Calculated properties

With r2SCAN+D3(BJ), we obtain for CB₄Cl₆O (R3m, No. 160) a frequency of the lowest Γ-point optical mode (negative values denote imaginary frequencies) of 34.13 cm⁻¹.
Calculations on Tl₂SbBi (P4̄m2, No. 115) with LDA yield an electronic DOS in a window of about ±0.2 eV centered on the Fermi energy of 0.176 states/eV per atom and an average Fermi velocity of 5.892 10⁵ m/s.